Task: estimate the transition-state theory on optB88-vdW//r2SCAN+rVV10 (no better than guessing on published processes) result for the initial uptake of (cyclopentadienyl)tris(dimethylamido)hafnium after the inhibitor (dimethylamino)trimethylsilane (100 Pa; a layer with a one-molecule gap in each cell wherever it stays) on pair of bare Ru(0001) and, as its reference, amorphous HfO$_{2}$ with 6.7 OH/nm² (precursor gas at 10 Pa) (remark: r2SCAN+rVV10 missed its lab check on sticking probabilities; first steps on ideal surfaces, not a film's selectivity; one patch of a glass that a learned potential made; the limits are for a further step that takes 1 s or no time; this approach missed its lab check on selectivity; uptake on HfO2 is rough).
Answer: lower estimate of log10 of the relative uptake rate, Ru(0001) vs. HfO$_{2}$, at T = 150 °C 0.0 and upper limit of the log10 uptake-rate ratio Ru(0001)/HfO$_{2}$ at 150 °C 4.2